InSn [P63/mmc], biaxially strained by +1% in the (11-20) plane / PBE+D3(BJ) (remark: doubtful) / mean Fermi velocity: 10.81 10⁵ m/s
TiTaRu2 [Fm-3m] / SCAN / mean Fermi velocity: 3.468 10⁵ m/s
Cu3Au-type Ni3Pt / revTPSS (remark: doubtful) / mean Fermi velocity: 2.529 10⁵ m/s
cubic ReO3 [Pm-3m], uniaxial strain ε = +2% along [001] / PBEsol / mean Fermi velocity: 8.446 10⁵ m/s / energy relative to the unstrained cell: 9.689 meV/atom / uniaxial stress, positive in tension: 11.71 GPa